DFT results

Q: What does r2SCAN+rVV10 give for MoCl5 adsorbed on a full inhibitor layer of trimethoxy(propyl)silane (bound by Si(nPr)(OMe)3 → SiC6H15O3* + ½ H2; 1.9 per nm²) on bare Ru(0001) (1.57 nm² cell) (remark: the inhibitors move aside, over an unknown barrier)?
A: The shortest distance from the molecule's Cl to the surface's Ru is 2.43 Å, the shortest distance from the molecule's Mo to the surface's Ru is 2.40 Å, the height of the precursor's Mo relative to the undisturbed layer's topmost non-H atom is -3.3 Å and the net Bader charge of the adsorbed molecule is -1.46 e.